{"compound": "ScHf3N5", "space_group": "No. 8", "method": "HSE06 hybrid DFT", "calculated band gap [eV]": 2.20}
{"compound": "NiFeGa2S5", "space_group": "No. 160", "method": "r2SCAN+rVV10", "energy of formation [eV per atom]": -0.67}
{"compound": "Pd2In", "space_group": "No. 194", "method": "r2SCAN meta-GGA", "volume [Å³ per atom]": 16.6}
{"compound": "Rb2PtI4Cl2", "space_group": "No. 139", "method": "r2SCAN+rVV10", "density [g/cm³]": 4.97, "energy above competing phases [meV/atom]": 23, "cohesive energy [eV/atom]": 2.90}
{"compound": "SnS4", "space_group": "No. 2", "method": "r2SCAN+rVV10", "energy of formation [eV per atom]": -0.29}
{"compound": "NaTiF4", "space_group": "Pbcn", "method": "r2SCAN meta-GGA", "specific energy as a cathode for Na [Wh/kg]": 540}
{"compound": "RbV2HTe2", "space_group": "No. 123", "method": "r2SCAN+rVV10", "shear modulus [GPa]": 29, "Young's modulus [GPa]": 69}
{"compound": "rock-salt YSe", "space_group": "No. 225", "lab value": "band gap 0 eV (a metal, no gap)", "method": "r2SCAN+rVV10", "calculated band gap [eV]": 0.00}
{"compound": "Ba4CoO5", "space_group": "Immm", "method": "r2SCAN meta-GGA", "remark": "the magnetic order is undecided", "net moment [μB per atom]": 0.15}
{"compound": "SrZnAl2Si", "space_group": "No. 107", "method": "DFT (PBE)", "net moment [μB per atom]": 0.00}
{"compound": "CuO", "space_group": "No. 131", "method": "r2SCAN meta-GGA", "bulk modulus [GPa]": 167}
{"compound": "KNaSn4As4", "space_group": "P-6m2", "method": "r2SCAN meta-GGA", "shear modulus [GPa]": 13, "Young's modulus [GPa]": 35}
{"compound": "CrTiF5", "space_group": "No. 15", "lab value": "saturation moment per atom 0.254 μB (spontaneous, extrapolated to 0 K)", "method": "r2SCAN meta-GGA", "magnetisation [T]": 0.60, "lead of parallel spins over the best other order [meV per magnetic atom]": 4}
{"compound": "MnGeO3", "space_group": "Pnma", "method": "r2SCAN+U", "energy of formation [eV per atom]": -1.92}
{"compound": "RbC2O2", "space_group": "C2/m", "method": "HSE06 hybrid DFT", "calculated least direct gap [eV]": 4.31}
{"compound": "KLa(CO3)2", "space_group": "No. 26", "method": "DFT (PBE)", "calculated least direct gap [eV]": 3.92}
{"compound": "Pa3USb5", "space_group": "No. 193", "method": "r2SCAN+rVV10", "energy of formation [eV per atom]": -0.64}
{"compound": "BaAcPaTiO6", "space_group": "No. 146", "method": "r2SCAN meta-GGA", "net moment [μB per atom]": 0.20}
{"compound": "SrFeSi", "space_group": "No. 129", "system": "double counting: fixed, kelvin: 600", "method": "PBEsol+DMFT at 600 K with a fixed double counting", "magnetic ions' share of the states at the poorer edge of the gap by DMFT, taken as 0 if there is no gap or a wide band sets it [%]": 0.0}
{"compound": "Ni2MnSe3", "space_group": "No. 187", "method": "r2SCAN linear response, Monte Carlo", "Néel temperature by linear response [K]": 597}
{"compound": "Li2CO3", "space_group": "P63/mcm", "method": "PBE0", "net moment [μB per atom]": 0.00}
{"compound": "Gd2LuFeO6", "space_group": "No. 36", "method": "r2SCAN meta-GGA", "density [g/cm³]": 7.94, "energy above competing phases [meV/atom]": 19, "cohesive energy [eV/atom]": 6.66}
{"compound": "TlCu3Se2", "space_group": "No. 164", "method": "r2SCAN meta-GGA", "density [g/cm³]": 6.08, "cohesive energy [eV/atom]": 3.34}
{"compound": "La2MnRuO6", "space_group": "P21/c", "method": "r2SCAN+U", "energy of formation [eV per atom]": -2.76}